amorphous-phase InGaZnO4, O atom (bonded to 2 In, 1 Ga and 1 Zn; 3.54 Å from the defect) at an O vacancy (charge 0; the missing O was bonded to 3 In and 1 Zn; nearest metals In at 1.3 Å, In at 2.1 Å, Zn at 2.2 Å, In at 2.9 Å and Ga at 3.0 Å) by r²SCAN (remark: such values missed their lab check; a learned potential made the glass) → quadrupole coupling C_Q of ¹⁷O 1.70 MHz, field-gradient asymmetry η 0.71